Computed values

Q: What does r²SCAN on r²SCAN+rVV10 geometries give for a surface Ti atom (bonded to 5 N, and to C of the adsorbate; 0.1 Å below the adsorbate-free surface's top heavy atom) beside intact adsorbed GaEt3 on bare (100) face of TiN (coverage = 0.86/nm2)?
A: The Bader charge of Ti (ground state) is 1.81 e and the Bader charge of Ti (with the core hole, counting its charge) is 1.44 e.

Q: What does r²SCAN on r²SCAN+rVV10 geometries give for a surface Ti atom (bonded to H and 8 Si; level with the adsorbate-free surface's top heavy atom) beside reacted Ta(NtBu)(NEt2)3 (split into C12H29N3Ta (on Si and Ti) and C4H10N (on Si and Ti)) on bare TiSi<sub>2</sub> (001) substrate (C54 phase) (coverage = 0.64/nm2) (remark: the thin slab distorts; the surface is metastable, as it has a lower form; other products may be lower)?
A: The Bader charge of Ti (ground state) is 1.25 e and the Bader charge of Ti (with the core hole, counting its charge) is 0.84 e.